Simulation summary

α-AlF$_3$(01-12) at its sixfold-coordinated site, reaction Al* + 3 F* + Al(CH3)3(g) → Al vacancy + AlF2(CH3)(g) + AlF(CH3)2(g) at a top Al atom (originally bonded to 6 F), in-plane supercell area: 1.92 nm2 by rev-vdW-DF2//r²SCAN+rVV10 (remark: r2SCAN+rVV10 missed its lab check on which materials etch) → ΔE$_{overall}$ per atom removed 4.38 eV